Calculated properties

Formula  Space group  Functional  Volume [Å³/atom]
Zn2SSe  P3m1  PBEsol  21